First-principles data

| Crystal | Space group | Case | Theory | Density of states within about 0.4 eV of the Fermi level [states/eV per atom] |
|---|---|---|---|---|
| Sc3NiSi3 | C2/m | - | PBE | 0.574 |
| WNb2ReS8 | Pmm2 | -2% biaxial strain in the (001) plane | optB88-vdW | 0.271 |
| CoGe2 | Cmce | biaxially strained by +0.5% in the (001) plane | PBE | 0.410 |
| Co4Ge7Si | C2 | - | RPBE | 0.418 |